Calculations on Co substituting for Zn (5-fold site) in Sr2Au4AgZn3 in C222 (1 in 9) with r²SCAN yield a N(E) within ~0.4 eV of EF of 0.388 states/eV per atom, an electron spin polarization in an energy window around EF of -3.49 %, a total spin magnetic moment of the cell of 1.922 μB and a maximum site-projected spin moment of 1.985 μB.